First-principles data

Within PW91, CsTiBr3 [P63/mmc] (+3% equibiaxial strain in (0001)) (remark: doubtful: the k-mesh, or the interpolation on it, may be too coarse) is found to have a maximum local spin moment of 1.238 μ_B.
AgCrO2 [C2/m] (-0.75% biaxial strain in the (010) plane) was studied in LDA, where its maximum local spin moment equals 2.812 μ_B.
Within r2SCAN, NaAgCrF6 [P321] is found to have a maximum local spin moment of 2.720 μ_B.
Within PBE+U, Na4Eu2SiAs4 [Cc] is found to have a maximum local spin moment of 6.750 μ_B.
TiVI6 [P-31m] was studied in HSEsol, where its maximum local spin moment equals 2.436 μ_B.
Within r2SCAN, SrNiMn3O8 [R-3m] is found to have a maximum local spin moment of 2.960 μ_B.
Li2CuMn3O8 [R-3m] was studied in PBE+U, where its maximum local spin moment equals 3.180 μ_B.
Measurements on unstrained FeI2 (CdI2 type, P-3m1) find an ordered moment of 3.7 μB (for Fe). Within rev-vdW-DF2, FeI2 [P-3m1] (-3% equibiaxial strain in (0001)) is found to have a maximum local spin moment of 3.311 μ_B, an E(ε) − E(0) of 11.77 meV atom⁻¹ and an avg. in-plane stress (+ = tension) of -2.268 GPa.